{"formula": "O_i in a-In-Ga-O (In:Ga = 3:1)", "case": "site relaxing to a peroxide at q = 0, d(O–In) = 2.23, 2.24 Å on the first O and 2.07, 2.17 Å on the second, E_F = E_CBM, μ_O = ½E(O₂)", "xc": "HISS", "remark": "a learned potential made the glass; not checked against measurements, and a related check on crystals missed; a single hole may be bound too weakly; one site in one model", "formation energy at charge -1 [eV]": 0.11}
{"formula": "B2 CuBe", "case": "monocrystalline with (110) top facet, current flow along [001], zero surface specularity", "xc": "r²SCAN + a Boltzmann size-effect model", "remark": "not checked against measurements; its bulk resistivity comes from a calculation that missed its lab check", "resistivity at 295 K for a film thickness of 5 nm [μΩ·cm]": 7.55, "resistivity at 295 K for a film thickness of 10 nm [μΩ·cm]": 5.96, "resistivity at 295 K for a film thickness of 20 nm [μΩ·cm]": 4.99}